Computed values

Formula  Symmetry  Method  Remark  E_mix (ref. K₂ReI₆ and K₂ReCl₆, both Fm3̄m) [meV per atom]
ReK₂I₃Cl₃  Fmm2  DFT (PBE)  doubtful: the cell and its end members may not have kept one structure  17.06